Within SevenNet-l3i5 (machine-learned potential), KDyTe₂ (R3̄m) is found to have a B0 of 27 GPa.
Ga₃AlP₃Sb (Amm2) was studied in MACE-MPA-0 (machine-learned potential), where its B0 equals 73 GPa.
Within DFT-PBEsol, Ti₂ZnSn (P4/mmm) is found to have a B0 of 113 GPa.
MgBeO₂ (Cm) was studied in PET-OMAD-S (machine-learned potential), where its B0 equals 137 GPa.